First-principles data

| crystal | system | method | remark | free-surface segregation energy from its most stable form, off the lattice sites beside an empty Co site, in bulk CoSi2 (negative if bound) (solute on the CoSi2 fracture surface) [eV] |
|---|---|---|---|---|
| Ti on the Co site at the CSL interface between Si-terminated CoSi₂(111) and β-Si₃N₄(0001) | solute coverage 1 atom per 0.49 nm², 4:1 coincidence cell, 0° rotation, Si₃N₄ strained -1.2% and -1.2% | r²SCAN | not checked against measurements; an idealized interface, with no sites tried inside the Si3N4; depends on the coverage, as the cell is narrow; the fracture surfaces are metastable | -0.44 |